First-principles data

Task: estimate the PET-OMat-S (machine-learned potential) result for a neutral vacant In site (site 4 of 4) in In4Al2P3As3 (Pmm2) (24-atom cell, from the pure elements).
Answer: formation energy 2.36 eV

Q: What does TASK give for a C substitutional on P in HfRh6SiP3 (P-6) (16.7% C)?
A: The density of states within about 0.4 eV of the Fermi level is 0.395 states/eV per atom.

Task: estimate the BEEF-vdW result for a neutral Fe vacancy in FeCo3 (R-3m) (36-atom cell) (remark: doubtful).
Answer: net spin moment of the cell 64.59 μB

Q: What does r²SCAN+rVV10 give for a Cr substitutional on Fe in betaII-lithium iron silicate (1 in 4)?
A: The net spin moment of the cell is 16 μB and the largest spin moment on one atom is 3.403 μB.

Q: What does r²SCAN+D3(BJ)-ATM give for a Te substitutional on As in Rb2SnAs2 (Ibam) (1 in 12) (remark: doubtful: it includes the strain energy of another functional's geometry)?
A: The substitution energy is -0.15 eV.

Task: estimate the r2SCAN meta-GGA result for Y5Ga2Sn (Fmmm).
Answer: lattice constant a 11.11 Å, lattice constant b 11.11 Å and lattice constant c 13.85 Å

Task: estimate the HSE06 hybrid DFT result for a neutral vacant S site in MgPbSSe (P2/m) (32-atom cell).
Answer: calculated widest gap near the Fermi level 0.953 eV and calculated gap between filled and empty levels 0.953 eV

Q: What does HSE06 hybrid DFT give for the (1 0 0) Sr2In2O5 surface (C2/m) (4.8 Å film)?
A: The ionization energy is 4.55 eV.

Q: What does WC give for the (0 1 0) Ge4S2SeTe surface (P2_1/m) (5.9 Å film)?
A: The ionization energy is 4.77 eV.

Task: estimate the MVS result for the (0 0 1) Hf2Ir surface (I4/mmm) (10.4 Å film).
Answer: density of states within about 0.2 eV of the Fermi level 0.809 states/eV per atom

Q: What does r2SCAN meta-GGA give for the (0 1 0) In2GaP2Sb surface (Cm) (4.2 Å film)?
A: The surface energy is 0.47 J/m².

Task: estimate the DFT-LDA result for the (1 0 0) LaAgOSe surface (P4/nmm) (6.1 Å film) (remark: doubtful: it includes the strain energy of another functional's geometry).
Answer: surface energy 1.01 J/m²